- GaAlPSb [P3m1]: HSE06 hybrid DFT calculated smallest direct gap 0.802 eV
- WTiO₄ [Cmmm]: DFT (PBEsol) density of states within about 0.2 eV of the Fermi level 0.615 states/eV per atom
- NaLiTa₂O₆ [R3]: DFT (PBEsol) hole mass (harmonic mean over directions) 2.422 m_e
- Cd₈SSe₄Te₃ [P3m1], under biaxial strain of +1% in the (0001) plane: HSE06 hybrid DFT calculated smallest direct gap 0.884 eV
- VWN₂ [Pmn2₁]: r2SCAN meta-GGA density of states within about 0.2 eV of the Fermi level 0.683 states/eV per atom
- DyGd2Pt [Pnma]: PBE+U formation energy -0.66 eV/atom
- ordered InP₀.₂₅As₀.₇₅ [I-42m]: PW91 (remark: doubtful: it includes the strain energy of another functional's geometry) formation energy -0.23 eV/atom
- PtNi3HfSi [P3m1]: DFT (PBEsol) volume 13.2 Å³/atom
- TiSi [Cmmm]: DFT (PBEsol) lattice constant a 3.615 Å, lattice constant b 4.126 Å, lattice constant c 3.785 Å, density 4.468 g/cm³, mean distance to the nearest neighbour 2.617 Å; vs experiment: TiSi (Pnma): density = 4.21 g/cm³ (X-ray)
- PbO [Pmn2₁], in the SnO lattice: MS2 calculated band gap 1.57 eV; vs experiment: unstrained PbO (phase not stated): band gap = 2.8 eV
- Fe₂Co₃Ni₃ [P4mm], uniaxial [110] strain of -2.25%: DFT (PBEsol) lattice constant a 3.442 Å, lattice constant c 7.059 Å, density 9.225 g/cm³, mean distance to the nearest neighbour 2.410 Å, shortest distance from Fe to its first shell of neighbours 2.410 Å, longest distance from Fe to its first shell of neighbours 2.483 Å
- CuAlO₂ [P4mm]: rSCAN density of states within about 0.2 eV of the Fermi level 0.216 states/eV per atom, mean Fermi velocity 1.747 10⁵ m/s
- HfGe [P-3m1]: DFT (PBE) density of states within about 0.2 eV of the Fermi level 0.585 states/eV per atom, mean Fermi velocity 4.302 10⁵ m/s
- Mn₃NiCu₂Al₆ [P2/m]: SevenNet-0 (machine-learned potential) shear modulus (Hill average) 41.90 GPa, Young's modulus (Hill average) 111.4 GPa, Poisson's ratio (Hill average) 0.330, longitudinal speed of sound in a polycrystal 5.479 km/s, transverse speed of sound in a polycrystal 2.763 km/s, elastic Debye temperature 393.1 K
- La₂Sc₂PbSi [I4mm]: PET-OMAD-S (machine-learned potential) volume 26.6 Å³/atom
- ordered GaP₀.₆₂₅As₀.₃₇₅ [Pm]: DFT (PBE) calculated smallest direct gap 0.886 eV